Simulation summary

bare (101) surface of anatase TiO₂, surface Ti atom (bonded to 5 O, and to S of the adsorbate; 0.8 Å below the adsorbate-free surface's top heavy atom) beside intact adsorbed thiophene, θ = 0.86 nm⁻² / r2SCAN on r2SCAN+rVV10 geometries / ground-state q_Bader(Ti) 2.26 e